Simulation summary

cubic BN (boron nitride) in F-43m, cubic, C–vacancy complex (C_{N}–v_{N}), charge +1, spin 1/2, about Cs symmetry, nucleus: B with 4 N at 1.55 to 1.60 Å, 2.41 Å from the atom with the most spin
functional: r2SCAN on HSE06 geometries
remark: in a test radical the isotropic part was over 25% off the all-electron value
isotropic component of the boron-11 hyperfine interaction: 6.30 MHz
dipolar hyperfine coupling T of ¹¹B (A∥ = a_iso + 2T): 0.94 MHz